{"formula": "Sm3SbO7", "sg": "Cmcm", "xc": "r2SCAN meta-GGA", "static dielectric constant": 33.4}
{"formula": "Pb4Cu(SO4)2(OH)6", "sg": "P-1", "xc": "r2SCAN and HSE06", "static dielectric constant": 15.7}
{"formula": "LaTi3O7", "sg": "P21/m", "xc": "r2SCAN+U and HSE06", "static dielectric constant": 36.1}
{"formula": "Na3MnF6", "sg": "P21/c", "xc": "r2SCAN+U and HSE06", "static dielectric constant": 6.6}
{"formula": "orthorhombic Cs₂CuBr₄ (dicesium tetrabromocuprate)", "sg": "Pnma, no. 62", "xc": "r2SCAN+rVV10 and HSE06", "static dielectric constant": 6.7}
{"formula": "monoclinic PdCuLa₂O₆", "sg": "P2₁/c, no. 14", "xc": "PBEsol+U", "static dielectric constant": 23.1}
{"formula": "orthorhombic RbBrO₄ (rubidium perbromate)", "sg": "Pnma, no. 62", "xc": "r2SCAN meta-GGA", "static dielectric constant": 5.8}
{"formula": "triclinic Ti₈BaO₁₆", "sg": "P1̄, no. 2", "xc": "r2SCAN+U and HSE06", "static dielectric constant": 41.2}
{"formula": "CaMo2O4", "sg": "Pmmn", "xc": "r2SCAN+U and HSE06", "static dielectric constant": 10.5}
{"formula": "Ca2HfWO6", "sg": "P21/c", "xc": "r2SCAN+U and HSE06", "static dielectric constant": 21.1}
{"formula": "monoclinic EuCsAsS₃", "sg": "P2₁/c, no. 14", "xc": "r2SCAN+rVV10 and HSE06", "static dielectric constant": 10.2}
{"formula": "γ-trititanium pentaoxide", "xc": "PBEsol+U", "static dielectric constant": 38.5}